r2SCAN predicts that ErIrSi$_3$ (I4mm) has a mean density of states in a window of roughly ±0.2 eV centred on E$_F$ of 1.102 states/eV per atom, a spin polarization around the Fermi energy of -79.25 % and a largest local spin magnetic moment μ$_{spin}$ of 2.566 μB.
r2SCAN gives RuCoNiCu$_2$Al$_5$ (Amm2) a mean density of states in a window of roughly ±0.2 eV centred on E$_F$ of 0.263 states/eV per atom, a spin polarization around the Fermi energy of 8.88 % and a largest local spin magnetic moment μ$_{spin}$ of 0.763 μB.
rev-vdW-DF2 predicts that MgPt$_4$PdSb (P4/mmm) (under biaxial strain of +1.5% in the (001) plane) has a mean density of states in a window of roughly ±0.2 eV centred on E$_F$ of 0.400 states/eV per atom.
r2SCAN predicts that TiTa$_2$Nb$_4$ (C2/m) has a mean density of states in a window of roughly ±0.2 eV centred on E$_F$ of 1.360 states/eV per atom.
LDA gives UCoP2 (P4/nmm) (+1% uniaxial strain along [001]) a mean density of states in a window of roughly ±0.2 eV centred on E$_F$ of 1.729 states/eV per atom, a spin polarization around the Fermi energy of 34.55 % and a largest local spin magnetic moment μ$_{spin}$ of 0.614 μB.
TPSS gives VW$_7$ (P4/mmm) a mean density of states in a window of roughly ±0.2 eV centred on E$_F$ of 0.383 states/eV per atom.
PBEsol predicts that Hf4B2GeZn (P-6m2) has a mean density of states in a window of roughly ±0.2 eV centred on E$_F$ of 0.597 states/eV per atom.
M06-SX gives Ca$_2$PdCuP$_2$ (P$\bar{6}$m2) (under biaxial strain of +2% in the (0001) plane) a mean density of states in a window of roughly ±0.2 eV centred on E$_F$ of 0.131 states/eV per atom.
HSEsol predicts that HfNb$_2$P (Cmcm) (at 20 gigapascals) has a mean density of states in a window of roughly ±0.2 eV centred on E$_F$ of 0.314 states/eV per atom.
r2SCAN predicts that SbTe (Fm$\bar{3}$m) (lattice parameters set to AsTe values) has a mean density of states in a window of roughly ±0.2 eV centred on E$_F$ of 0.470 states/eV per atom and a mean Fermi velocity ⟨v$_F$⟩ of 16.01 10⁵ m/s.
LDA gives Ge$_2$Ga$_2$Se$_5$ (P$\bar{3}$m1) a mean density of states in a window of roughly ±0.2 eV centred on E$_F$ of 0.211 states/eV per atom.
r2SCAN predicts that Au (Fm$\bar{3}$m) has a mean density of states in a window of roughly ±0.2 eV centred on E$_F$ of 0.271 states/eV per atom, a mean Fermi velocity ⟨v$_F$⟩ of 14.25 10⁵ m/s, an arithmetic mean of the Voigt and Reuss shear moduli of 18.47 GPa, a VRH-averaged elastic modulus E of 53.30 GPa, a stiffness matrix element C11 of 169.7 GPa and a stiffness matrix element C12 of 147.8 GPa. In experiments on it, the shear modulus is 28 GPa (fcc, polycrystal), the Young's modulus is 77 GPa (293 K), the C11 is 186 GPa (single crystal, 298 K, adiabatic) and the C12 is 161 GPa (single crystal, 298 K).
MVS predicts that RuPtAgAl (F-43m) (remark: doubtful: the average over energy may be far from the value at the Fermi level itself, and can even change the other way) has a mean density of states in a window of roughly ±0.2 eV centred on E$_F$ of 0.784 states/eV per atom.
optB88-vdW predicts that Ta$_2$Al$_3$ (C2/m) has a mean density of states in a window of roughly ±0.2 eV centred on E$_F$ of 0.441 states/eV per atom.
SCAN+rVV10 gives Fe$_5$Ge (Cmmm) a mean density of states in a window of roughly ±0.2 eV centred on E$_F$ of 0.569 states/eV per atom, a spin polarization around the Fermi energy of -40.21 % and a largest local spin magnetic moment μ$_{spin}$ of 2.687 μB.
BLYP gives Mn$_7$Ga (I4/mmm) a mean density of states in a window of roughly ±0.2 eV centred on E$_F$ of 1.355 states/eV per atom, a spin polarization around the Fermi energy of 33.85 % and a largest local spin magnetic moment μ$_{spin}$ of 2.256 μB.
HSE06 predicts that NbAg4 (I4/m) has a mean density of states in a window of roughly ±0.2 eV centred on E$_F$ of 0.701 states/eV per atom.
PBEsol predicts that HfZr$_2$NiSi$_4$ (Pm) (under biaxial strain of -0.75% in the (010) plane) has a mean density of states in a window of roughly ±0.2 eV centred on E$_F$ of 0.494 states/eV per atom, an E$_{strain}$ of 1.081 meV per atom and a mean in-plane stress (negative in compression) of -1.513 GPa.
LDA (VWN) gives ordered Hf$_{0.25}$Ti$_{0.75}$Si (Pmmm) a mean density of states in a window of roughly ±0.2 eV centred on E$_F$ of 0.579 states/eV per atom.
HSE06 predicts that Au$_2$CuIn (Fm$\bar{3}$m) has a mean density of states in a window of roughly ±0.2 eV centred on E$_F$ of 0.221 states/eV per atom and a mean Fermi velocity ⟨v$_F$⟩ of 15.88 10⁵ m/s.
rMS-RPBEl predicts that L12 Ni$_3$Fe (Pm$\bar{3}$m) ((111) biaxial strain, ε$_∥$ = +4.5%, ε$_⊥$ = 0) has a mean density of states in a window of roughly ±0.2 eV centred on E$_F$ of 0.670 states/eV per atom, a spin polarization around the Fermi energy of -57.13 %, a largest local spin magnetic moment μ$_{spin}$ of 3.165 μB, an E$_{strain}$ of 57.68 meV per atom and a mean in-plane stress (negative in compression) of 17.51 GPa. When unstrained Ni3Fe (Cu3Au type, Pm-3m) is measured, the ordered moment is 2.97 μB (for Fe, ordered, neutron diffraction).
SOGGA11 gives Sm2Cu2In (Cmmm) (on the lattice of Sm2Ni2In) a mean density of states in a window of roughly ±0.2 eV centred on E$_F$ of 3.112 states/eV per atom, a spin polarization around the Fermi energy of 82.54 % and a largest local spin magnetic moment μ$_{spin}$ of 5.383 μB.
LDA gives Ta$_2$Ru$_5$Co (P4/mmm) (under biaxial strain of +3% in the (100) plane) a mean density of states in a window of roughly ±0.2 eV centred on E$_F$ of 1.201 states/eV per atom.
r2SCAN+D3(BJ) gives Hf2VTe6 (C2/m) a mean density of states in a window of roughly ±0.2 eV centred on E$_F$ of 0.336 states/eV per atom, a spin polarization around the Fermi energy of 44.07 %, an arithmetic mean of the Voigt and Reuss shear moduli of 12.68 GPa, a VRH-averaged elastic modulus E of 32.79 GPa, a largest local spin magnetic moment μ$_{spin}$ of 1.896 μB and a Poisson's ratio (Voigt–Reuss–Hill average) of 0.293.
r2SCAN predicts that La4Co2ZnCd2 (Pm) (-3% biaxial strain in the (001) plane) has a mean density of states in a window of roughly ±0.2 eV centred on E$_F$ of 0.792 states/eV per atom, an E$_{strain}$ of 10.02 meV per atom and a mean in-plane stress (negative in compression) of -2.000 GPa.
r2SCAN gives ThCr2Si2-type BaRu$_2$As$_2$ a mean density of states in a window of roughly ±0.2 eV centred on E$_F$ of 0.342 states/eV per atom.
rev-vdW-DF2 predicts that Ge$_3$S$_4$Te$_2$ (P3m1) (under biaxial strain of -0.5% in the (0001) plane) has a mean density of states in a window of roughly ±0.2 eV centred on E$_F$ of 0.438 states/eV per atom, an E$_{strain}$ of 0.526 meV per atom and a mean in-plane stress (negative in compression) of -0.752 GPa.
WC predicts that B20 PtAl (uniaxially strained by -2.4% along [001]) has a mean density of states in a window of roughly ±0.2 eV centred on E$_F$ of 0.199 states/eV per atom.
WC predicts that BaPdZn3 (Pm-3m) has a mean density of states in a window of roughly ±0.2 eV centred on E$_F$ of 0.557 states/eV per atom.
HSE06 gives Sr$_2$CdGeN (P2$_1$/m) a mean density of states in a window of roughly ±0.2 eV centred on E$_F$ of 0.359 states/eV per atom, an arithmetic mean of the Voigt and Reuss shear moduli of 28.37 GPa, a VRH-averaged elastic modulus E of 70.77 GPa, a Poisson's ratio (Voigt–Reuss–Hill average) of 0.247, a polycrystalline longitudinal sound velocity of 4.135 km/s and a transverse wave speed c$_T$ in a polycrystalline solid of 2.396 km/s.
r2SCAN+D3(BJ) predicts that Sb$_2$InSn (P4/mmm) ((001) biaxial strain, ε$_∥$ = -3%, ε$_⊥$ = 0) (remark: doubtful: the k-mesh, or the interpolation on it, may be too coarse) has a mean density of states in a window of roughly ±0.2 eV centred on E$_F$ of 0.426 states/eV per atom and a mean Fermi velocity ⟨v$_F$⟩ of 9.949 10⁵ m/s.
PBEsol gives Ta5WMn4 (P4/mmm) (at 3 GPa) a mean density of states in a window of roughly ±0.2 eV centred on E$_F$ of 0.510 states/eV per atom.